Calculated properties

Task: estimate the harmonic transition-state theory on r²SCAN+rVV10//rev-vdW-DF2 result for cyclo[C(CH2CH3)(O)CHCHCHCH](ads) + O(ads) → cyclo[C(CH2CH3)(O)CHCCHCH](ads) + OH(ads) on Ir(211) (remark: the same calculation in rev-vdW-DF2 missed its lab check on barriers).
Answer: log10 of the forward rate constant in s⁻¹ (200 °C, per site at unit coverages) -9.4, log10 of the forward rate constant in s⁻¹ (300 °C, per site at unit coverages) -5.5, log10 of the forward rate constant in s⁻¹ (400 °C, per site at unit coverages) -2.8 and log10 of the backward rate constant in s⁻¹ (300 °C, per site at unit coverages) 0.4

Task: estimate the harmonic transition-state theory on rev-vdW-DF2 result for the reaction CCCC* → 2 C2* on Ni/Si-terminated NiSi(111) (remark: this method missed its lab check on barriers; the saddle has no imaginary mode on a rigid slab).
Answer: log10 of the forward rate constant in s⁻¹ (200 °C) -2.2, log10 of the forward rate constant in s⁻¹ (300 °C) 0.6, log10 of the forward rate constant in s⁻¹ (400 °C) 2.6 and log10 of the backward rate constant in s⁻¹ (300 °C, per site at unit coverages) -1.0

Q: What does harmonic transition-state theory on rev-vdW-DF2 give for the reaction CNC(CH3)(O)NC* → CNC(CH3)NC* + O* on Rh(111) (remark: this method missed its lab check on barriers)?
A: The log10 of the forward rate constant in s⁻¹ (200 °C) is 11.3, the log10 of the forward rate constant in s⁻¹ (300 °C) is 11.6, the log10 of the forward rate constant in s⁻¹ (400 °C) is 11.8 and the log10 of the backward rate constant in s⁻¹ (300 °C, per site at unit coverages) is -1.3.

Task: estimate the harmonic transition-state theory on optB88-vdW//rev-vdW-DF2 result for the reaction SiH2SiH2* → 2 SiH2* on Si/Ti-terminated C54-TiSi2(131) (axes a < b < c) (remark: the same calculation in rev-vdW-DF2 missed its lab check on barriers; the saddle has no imaginary mode on a rigid slab; the barrier may be too low, as DFT didn't follow the whole path).
Answer: log10 of the forward rate constant in s⁻¹ (200 °C) 10.2, log10 of the forward rate constant in s⁻¹ (300 °C) 10.6, log10 of the forward rate constant in s⁻¹ (400 °C) 10.9 and log10 of the backward rate constant in s⁻¹ (300 °C, per site at unit coverages) 3.0

Task: estimate the harmonic transition-state theory on RPBE//rev-vdW-DF2 result for the reaction Ti(HN(CH3)2)(NH2)(Cp)* → Ti(NH2)(Cp)* + HN(CH3)2* on N/Ti-terminated TiN(100).
Answer: log10 of the forward rate constant in s⁻¹ (200 °C) 13.0, log10 of the forward rate constant in s⁻¹ (300 °C) 13.1, log10 of the forward rate constant in s⁻¹ (400 °C) 13.1 and log10 of the backward rate constant in s⁻¹ (300 °C, per site at unit coverages) 8.3

Task: estimate the harmonic transition-state theory on optB88-vdW//rev-vdW-DF2 result for the reaction AlHF* → AlF* + H* on W(110) (remark: the same calculation in rev-vdW-DF2 missed its lab check on barriers).
Answer: log10 of the forward rate constant in s⁻¹ (200 °C) 12.6, log10 of the forward rate constant in s⁻¹ (300 °C) 12.7, log10 of the forward rate constant in s⁻¹ (400 °C) 12.8 and log10 of the backward rate constant in s⁻¹ (300 °C, per site at unit coverages) 11.6

Task: estimate the harmonic transition-state theory on RPBE//rev-vdW-DF2 result for BH* → B* + H* on Cu(111).
Answer: log10 of the forward rate constant in s⁻¹ (200 °C) -1.9, log10 of the forward rate constant in s⁻¹ (300 °C) 0.7, log10 of the forward rate constant in s⁻¹ (400 °C) 2.5 and log10 of the backward rate constant in s⁻¹ (300 °C, per site at unit coverages) 10.2

Q: What does harmonic transition-state theory on RPBE//rev-vdW-DF2 give for the elementary step MoO2Br2* + SiI3* → MoO2Br* + SiBrI3* on Si-terminated tetragonal MoSi2(112) (remark: further bonds break past the saddle)?
A: The log10 of the forward rate constant in s⁻¹ (200 °C, per site at unit coverages) is 5.5, the log10 of the forward rate constant in s⁻¹ (300 °C, per site at unit coverages) is 6.7 and the log10 of the forward rate constant in s⁻¹ (400 °C, per site at unit coverages) is 7.6.

Q: What does harmonic transition-state theory on RPBE//rev-vdW-DF2 give for the reaction AlCl3* → AlCl2* + Cl* on Al-terminated θ-CuAl2(001) precovered with 15.7 Al per nm² (in-plane cell area 1.46 nm²) (remark: may be too fast, as any rise to the separated fragments isn't counted)?
A: The log10 of the forward rate constant in s⁻¹ (200 °C) is 10.8, the log10 of the forward rate constant in s⁻¹ (300 °C) is 11.1, the log10 of the forward rate constant in s⁻¹ (400 °C) is 11.4 and the log10 of the reaction probability per collision from the gas (300 °C) is 0.0.

Q: What does harmonic transition-state theory on r²SCAN+rVV10//rev-vdW-DF2 give for the reaction Ru(cymene)(chd)* → Ru(cyclo[C(CH(CH3)2)CHCHC(CH2)CHCH])(chd)* + H* on Ru(0001) precovered with 3.8 NH per nm² (1.59 nm² cell, chd: 1,3-cyclohexadiene, cymene: p-cymene) (remark: the same calculation in rev-vdW-DF2 missed its lab check on clean surfaces' barriers; may be too fast, as any rise to the separated fragments isn't counted)?
A: The log10 of the forward rate constant in s⁻¹ (200 °C) is 12.5, the log10 of the forward rate constant in s⁻¹ (300 °C) is 12.5 and the log10 of the forward rate constant in s⁻¹ (400 °C) is 12.5.

Task: estimate the harmonic transition-state theory on rev-vdW-DF2 result for the reaction MoO2(acac)2* → MoO2(acac)* + acac* on Mo(111) (acac: acetylacetonate) (remark: this method missed its lab check on barriers; no saddle, as the path falls straight to the products).
Answer: log10 of the forward rate constant in s⁻¹ (200 °C) 10.8, log10 of the forward rate constant in s⁻¹ (300 °C) 11.2, log10 of the forward rate constant in s⁻¹ (400 °C) 11.4, log10 of the backward rate constant in s⁻¹ (300 °C, per site at unit coverages) -0.2 and log10 of the reaction probability per collision from the gas (300 °C) 0.0

Q: What does harmonic transition-state theory on optB88-vdW//rev-vdW-DF2 give for dissociation of adsorbed CH2N into HCN* and H* on Si-terminated t-WSi2(112) (tetragonal) (remark: the same calculation in rev-vdW-DF2 missed its lab check on barriers; the barrier may be too low, as DFT didn't follow the whole path)?
A: The log10 of the forward rate constant in s⁻¹ (200 °C) is 0.3, the log10 of the forward rate constant in s⁻¹ (300 °C) is 2.6 and the log10 of the forward rate constant in s⁻¹ (400 °C) is 4.2.

Task: estimate the harmonic transition-state theory on r²SCAN+rVV10//rev-vdW-DF2 result for CN* → C* + N* on Co/Si-terminated CoSi(100) (remark: the same calculation in rev-vdW-DF2 missed its lab check on barriers; the slab's lower magnetic state isn't used).
Answer: log10 of the forward rate constant in s⁻¹ (200 °C) -11.9, log10 of the forward rate constant in s⁻¹ (300 °C) -7.6 and log10 of the forward rate constant in s⁻¹ (400 °C) -4.6

Q: What does harmonic transition-state theory on r²SCAN+rVV10//rev-vdW-DF2 give for the reaction Ni(tmeda)* → Ni* + tmeda* on Al/Ni-terminated NiAl(110) (tmeda: tetramethylethylenediamine) (remark: the same calculation in rev-vdW-DF2 missed its lab check on barriers; DFT didn't follow the whole path)?
A: The log10 of the forward rate constant in s⁻¹ (200 °C) is 1.4, the log10 of the forward rate constant in s⁻¹ (300 °C) is 3.4, the log10 of the forward rate constant in s⁻¹ (400 °C) is 4.8 and the log10 of the backward rate constant in s⁻¹ (300 °C, per site at unit coverages) is 10.4.

Task: estimate the harmonic transition-state theory on r²SCAN+rVV10//rev-vdW-DF2 result for the CH3NC* ⟶ CH2NC* + H* dissociation on the mixed Ru/Si-terminated (110) facet of RuSi (CsCl type) (remark: the same calculation in rev-vdW-DF2 missed its lab check on barriers).
Answer: log10 of the forward rate constant in s⁻¹ (200 °C) -2.2, log10 of the forward rate constant in s⁻¹ (300 °C) -0.1, log10 of the forward rate constant in s⁻¹ (400 °C) 1.4 and log10 of the backward rate constant in s⁻¹ (300 °C, per site at unit coverages) 7.6

Task: estimate the harmonic transition-state theory on r²SCAN+rVV10//rev-vdW-DF2 result for Rh(PF3)(a) → Rh(a) + PF3(a) on the RhAl(110) surface terminated by both Al and Rh (remark: the same calculation in rev-vdW-DF2 missed its lab check on barriers).
Answer: log10 of the forward rate constant in s⁻¹ (200 °C) 2.1, log10 of the forward rate constant in s⁻¹ (300 °C) 3.9, log10 of the forward rate constant in s⁻¹ (400 °C) 5.1 and log10 of the backward rate constant in s⁻¹ (300 °C, per site at unit coverages) 3.9